Calculated properties

When fluorinated wz-ZnO(10-10) (11.9 F/nm²) with adsorbed AsH3 (0.75 intact molecules per nm²) is calculated with r2SCAN+rVV10 (remark: the surface is metastable, as it has a lower form), the shortest As-Zn bond length between adsorbate and surface is 2.64 angstrom and the maximum change in As–H bond length upon adsorption is -0.016 angstrom.